First-principles data

Task: estimate the DFT (PBEsol) result for YAlN<sub>2</sub> [P4/mmm].
Answer: electron effective mass 0.10 electron masses

Q: What does r2SCAN+D3(BJ) give for a neutral Ca interstitial in CaBiBS4 [P-1] (28-atom cell)?
A: The largest shift of a host atom is 2.231 Å.

Q: What does DFT (PBEsol) give for the (10-11) BaCa<sub>2</sub>Mg<sub>2</sub>Sn<sub>2</sub> surface [R-3m] (8.7 Å thick film)?
A: The mean distance to the nearest neighbour is 3.126 Å, the distance between the film's outermost nuclei is 7.727 Å and the shortest distance between two atoms is 2.964 Å.

Task: estimate the HSEsol result for the (010) Ag<sub>3</sub>BrI<sub>2</sub> surface [Imm2] (13.5 Å thick film).
Answer: calculated band gap 2.57 eV

Task: estimate the HSE06 hybrid DFT result for the (11-20) Cd<sub>4</sub>HgS<sub>4</sub>Se surface [R3m] (6.2 Å thick film).
Answer: mean distance to the nearest neighbour 2.498 Å, distance between the film's outermost nuclei 4.704 Å and shortest distance between two atoms 2.451 Å

Task: estimate the DFT (PBEsol) result for the neutral O vacancy (VO) (site 6 of 6) in CuMg2TeO6 [P1] (30-atom cell).
Answer: net spin moment of the cell 2.999 μB and largest spin moment on one atom 0.608 μB

Task: estimate the r2SCAN meta-GGA result for a neutral S vacancy defect (v<sub>S</sub>) (4-fold site) in In<sub>3</sub>S<sub>4</sub> [P-1] (supercell of 35 atoms).
Answer: mean outward shift of the defect site's first shell of neighbours -0.385 Å and largest shift of a host atom 1.026 Å

Task: estimate the r2SCAN+SOC result for the (110) TaRu<sub>3</sub>Si<sub>2</sub> surface [P4/mmm] (8.2 Å thick film) (remark: doubtful: it includes the strain energy of another functional's geometry).
Answer: surface energy 2.24 J/m²

Task: estimate the DFT (PBEsol) result for MoPAs [C2/m].
Answer: density of states within about 0.4 eV of the Fermi level 0.304 states/eV per atom

Task: estimate the DFT (PBEsol) result for LaCuGa<sub>6</sub> [P4/mmm].
Answer: volume 18.2 Å³ per atom

Q: What does r2SCAN meta-GGA give for a neutral Mo self-interstitial (Mo<sub>i</sub>) in K<sub>2</sub>MoO<sub>3</sub>S [C2/m] (supercell of 28 atoms) (remark: doubtful: two programs disagree under PBEsol)?
A: The largest spin moment on one atom is 1.201 μB.

Q: What does MS-B86bl give for the (10-10) TiPdSi surface [P-62m] (3.7 Å thick film)?
A: The work function is 4.25 eV.

Q: What does DFT-LDA give for a (100) surface slab of Sr<sub>2</sub>Pd<sub>2</sub>Bi<sub>3</sub> (roughly 11 angstroms thick, using the ordered phase's crystallographic axes, outermost bismuth atoms replaced by phosphorus) (remark: doubtful)?
A: The density of states within about 0.2 eV of the Fermi level is 0.328 states/eV per atom.

Q: What does v2-sregTM give for δ-platinum dibismuthide (remark: doubtful)?
A: The density of states within about 0.2 eV of the Fermi level is 0.388 states/eV per atom.

Q: What does DFT-LDA give for O-site P (P<sub>O</sub>) (site 5 of 6) in bismuth tetratitanate (Bi<sub>2</sub>Ti<sub>4</sub>O<sub>11</sub>) [P-1] (1/22 substitution) (remark: doubtful: it includes the strain energy of another functional's geometry)?
A: The substitution energy is 7.53 eV.

Task: estimate the HSE06 hybrid DFT result for NaAg3ZrS4 [P-43m].
Answer: shear modulus (Hill average) 14.11 GPa, Young's modulus (Hill average) 36.80 GPa, elastic constant C11 60.21 GPa, elastic constant C12 16.87 GPa, elastic constant C44 10.51 GPa and longitudinal speed of sound in a polycrystal 3.522 km/s